{"formula": "α-BeO", "case": "tungsten interstitial, ground-state configuration along the migration path", "xc": "r2SCAN meta-GGA", "remark": "a rival form or path lies close; the supercell may bias an open shell's anisotropy; not checked against measurements", "P_min (q = +2, EF at VBM), lowest principal value of the elastic dipole tensor Pij (P > 0 for expansion) [eV]": 24.3, "intermediate principal component of the defect elastic dipole in charge state +2, Fermi energy at the valence-band maximum, positive for a defect that expands the host [eV]": 33.5, "maximum principal elastic dipole, charge +2, EF − E_VBM = 0 (positive for expansion) [eV]": 37.2}
{"formula": "beta-Ga2O3", "sg": "C2/m", "case": "Fe on Ga's site next to S on O's site, in its lowest form at each charge", "xc": "r2SCAN meta-GGA", "remark": "the supercell may bias an open shell's anisotropy; not checked against measurements", "P_min (q = -1, EF at VBM), lowest principal value of the elastic dipole tensor Pij (P > 0 for expansion) [eV]": 14.2, "intermediate principal component of the defect elastic dipole in charge state -1, Fermi energy at the valence-band maximum, positive for a defect that expands the host [eV]": 17.7, "maximum principal elastic dipole, charge -1, EF − E_VBM = 0 (positive for expansion) [eV]": 22.2}
{"formula": "wurtzite GaN", "sg": "P63mc", "case": "complex formed by gallium-site beryllium and a gallium vacancy, most stable geometry for each charge state", "xc": "HSE06 hybrid DFT", "remark": "the pair may not be bound; not checked against measurements", "P_min (q = -3, EF at VBM), lowest principal value of the elastic dipole tensor Pij (P > 0 for expansion) [eV]": -5.5, "intermediate principal component of the defect elastic dipole in charge state -3, Fermi energy at the valence-band maximum, positive for a defect that expands the host [eV]": -3.4, "maximum principal elastic dipole, charge -3, EF − E_VBM = 0 (positive for expansion) [eV]": 1.0}
{"formula": "MgO", "sg": "Fm-3m", "case": "Ti on Mg's site next to interstitial H, in its lowest form at each charge", "xc": "HSE06 hybrid DFT", "remark": "the supercell may bias an open shell's anisotropy; not checked against measurements", "P_min (q = -1, EF at VBM), lowest principal value of the elastic dipole tensor Pij (P > 0 for expansion) [eV]": 12.4, "intermediate principal component of the defect elastic dipole in charge state -1, Fermi energy at the valence-band maximum, positive for a defect that expands the host [eV]": 13.9, "maximum principal elastic dipole, charge -1, EF − E_VBM = 0 (positive for expansion) [eV]": 13.9}